r2SCAN run on hexagonal AcO3H3 [P63/m, No. 176] finished: elastic shear modulus = 18.6 GPa, E = 50.0 GPa, transverse contraction ratio = 0.34, density ρ = 5.86 g/cc, bulk modulus of elasticity = 51.7 GPa, universal anisotropic index = 0.98
r2SCAN run on orthorhombic lithium vanadium nitride Li4VN3 [Ibca, No. 73] finished: average electron effective mass = 1.60 m_0